Computed values

compound & space group & theory & remark & result \\
\hline
Ca4N2ClI & R-3m & HSE06 & - & theoretical E_gap 3.38 eV \\
Cd2Mg2S3Se & R3m & PET-OMat-S+D3(BJ) (machine-learned potential) & without LO-TO splitting & ω_max(Γ) 378 1/cm \\